| compound | space group | system | method | result |
|---|---|---|---|---|
| C<sub>3</sub>Ge<sub>3</sub>Si<sub>5</sub>Sn | P3m1 | - | GFN1-xTB (tight binding) | average volume per atom 17 Å^3/atom |
| C<sub>5</sub>NbTa<sub>2</sub>W<sub>2</sub> | R-3m | pressurized to 10 GPa | PET-OMAD-S (machine-learned potential) | average volume per atom 10 Å^3/atom |
| SSn<sub>3</sub>Te<sub>2</sub> | P3m1 | P3m1-type order, 17% pairs of dissimilar atoms | r2SCAN meta-GGA | density of states within about 0.4 eV of the Fermi energy 0.063 states/eV per atom |
| tungsten disulphide (WS<sub>2</sub>) | - | sheet, strained +2% along both in-plane axes | r2SCAN meta-GGA | computed band gap 1.4 eV |